DFT results

## hcp Ru (11-24)[1-100] symmetric tilt grain boundary containing B, most stable site, one solute atom per 0.65 nm²
r2SCAN meta-GGA results
shortest B-Ru distance from the solute: 2.15 Å
Bader charge of the B solute: -0.14 e
atomic volume of the B solute (Voronoi): 10.2 Å³

## interstitial B at the Σ9 (221)[1-10] symmetric tilt grain boundary in CsCl-type RuAl, most stable site, one solute atom per 0.80 nm²
r2SCAN meta-GGA results
shortest B-Ru distance from the solute: 2.06 Å
shortest B-Al distance from the solute: 2.22 Å
Bader charge of the B solute: -0.61 e
atomic volume of the B solute (Voronoi): 10.5 Å³